When ordered Al0.75Ga0.25As (space group Pm-3m) is calculated with GFN1-xTB (tight binding), the volume per atom is 17.2 A^3/atom.
We ran HSE06+D3(BJ) on Mg2STe (space group P-6m2) and found that its calculated energy band gap is 1.78 eV.
When a sheet of TaNbSn4Se12 is calculated with DFT-PBE (remark: doubtful: it includes the strain energy of another functional's geometry), the mixing energy relative to isostructural NbSn2Se6 and TaSn2Se6 sheets is -0.705 meV atom⁻¹.
We ran PET-MAD-S 1.6 (machine-learned potential) on In2GaSb2Bi (space group Imm2) and found that its lowest ω_opt(Γ) (< 0 if imaginary) is 40.32 cm^-1.
When Sc4YN5 (space group C2/m) is calculated with DFT-PBEsol (remark: without LO-TO splitting), the top zone-centre optical mode is 612 cm^-1.
When the (100) surface of Al5P3Sb2 (space group I-4m2) (8.1 Å film) is calculated with PET-OMat-S+D3(BJ) (machine-learned potential), the γ_surf is 0.88 J/m^2.
We ran DFT-PBEsol on the (100) surface of Fe4Ni (space group C2/m) (5.7 Å film) and found that its γ_surf is 3.23 J/m^2.
We ran SevenNet-0 (machine-learned potential) on a neutral missing gallium atom (V_Ga) (next to 2 S and 2 Te) in Ga2Te2S (space group Cc) (vs. pure elements, 40 atoms/cell) and found that its E_form is 1.29 eV.
We ran DFT-PBEsol on an indium atom occupying a tin lattice site (In_Sn) (site 2 of 3) in ordered GeSn1.5Si0.5N4 (space group Pm) (sublattice concentration 1/6) (remark: doubtful) and found that its total spin moment m_s of the cell is 0.494 Bohr magnetons and its highest spin moment of any atom is 0.137 Bohr magnetons.
When neutral molybdenum on the sulfur site (Mo_S) in MoSSe (space group P-6m2) (+2% biaxial strain in the (0001) plane, 24-atom supercell) is calculated with DFT (LDA), the total spin moment m_s of the cell is 2 Bohr magnetons and the highest spin moment of any atom is 1.795 Bohr magnetons.
When neutral germanium on the silicon site (Ge_Si) in Ge5Si (space group P2_1) (24-site supercell, μ_Ge at the Ge-rich limit) is calculated with DFT-PBEsol, the E_form is 0.06 eV.
We ran DFT (LDA) on cubic ZrOS and found that its calculated energy band gap is 2.27 eV.
We ran DFT-r2SCAN on a 2D sheet of Sn2GeSe6 and found that its calculated energy band gap is 0.63 eV.
When the (11-20) surface of Pb4S3Se (space group R-3m) (10.7 Å film) is calculated with DFT-r2SCAN (remark: doubtful: it includes the strain energy of another functional's geometry), the γ_surf is 0.51 J/m^2.
We ran DFT-PBEsol on a lead atom occupying a titanium lattice site (Pb_Ti) (6-fold site) in ε-TiO (x_Pb = 11.1%) and found that its lattice constant a is 5.003 Å, its unit cell dimension c is 3.056 Å, its average bond length at the dopant site (6 nearest neighbors) is 2.452 Å and its volumetric strain based on volume per atom is 9.705 %.
When the (11-20) surface of Sc2V (space group P-6m2) (4.7 Å film) is calculated with DFT-PBE (remark: doubtful: it includes the strain energy of another functional's geometry), the γ_surf is 1.49 J/m^2.